DFT results

| formula | case | functional | remark | infrared band strength per cell for out-of-plane polarisation [km/mol] |
|---|---|---|---|---|
| α-cristobalite SiO2(101) with 4.9 single silanols per nm² | band of the rock of CH2 bonded to two C (the highest in wavenumber of 5 such; one mode per cell) at the reacting site after the step O-H* + Ir(EtCp)(cod) → O-Ir(cod)* + EtCpH (cod = 1,5-cyclooctadiene), 1.6 nm² cell | PBEsol | not checked against measurements; another conformer than in r2SCAN+rVV10; the product may have lower forms | 9.2 |